Simulation summary

PBEsol gives NiCuV (P-6m2, No. 187) a mean density of states in a window of roughly ±0.2 eV centred on E_F of 0.864 states/eV per atom and a mean Fermi speed of 3.008 10⁵ m/s.

AM05 predicts that CrB-type ScSi (uniaxial ε_[010] = -3%, ε_⊥ = 0) has a mean density of states in a window of roughly ±0.2 eV centred on E_F of 0.522 states/eV per atom and a mean Fermi speed of 4.300 10⁵ m/s.

PBEsol predicts that AgBaN₂ (P4/mmm, No. 123) (with the lattice vectors of BaAgO₂) has a mean density of states in a window of roughly ±0.2 eV centred on E_F of 1.157 states/eV per atom, a mean Fermi speed of 3.198 10⁵ m/s, a polarization-averaged intraband plasma energy of 4.764 eV, an in-plane Drude plasma frequency of 5.232 eV, an unscreened plasma frequency along c of 3.651 eV and a (ρλ)_avg over directions of 8.215 10⁻¹⁶ Ω m².

vdW-DF-cx predicts that Sc₄ZnC₂S (P-6m2, No. 187) has a mean density of states in a window of roughly ±0.2 eV centred on E_F of 0.783 states/eV per atom.

PBEsol predicts that AlCuNiTi (P-6m2, No. 187) has a mean density of states in a window of roughly ±0.2 eV centred on E_F of 0.640 states/eV per atom, a G_VRH of 74.66 GPa, a Hill Young's modulus E_H of 193.3 GPa, an elastic stiffness constant C11 of 277.4 GPa, an elastic stiffness constant C12 of 106.1 GPa and an elastic stiffness constant C13 of 87.35 GPa.

optB88-vdW predicts that WTiSi (P4/nmm, No. 129) (with the lattice vectors of TiVSi) has a mean density of states in a window of roughly ±0.2 eV centred on E_F of 0.542 states/eV per atom.

rev-vdW-DF2 predicts that ZnNbI₄ (C2/m, No. 12) (with the lattice vectors of NbCdI₄) has a mean density of states in a window of roughly ±0.2 eV centred on E_F of 0.757 states/eV per atom.

OFR2 predicts that NiZr₂Sb (Amm2, No. 38) has a mean density of states in a window of roughly ±0.2 eV centred on E_F of 0.998 states/eV per atom and a mean Fermi speed of 2.153 10⁵ m/s.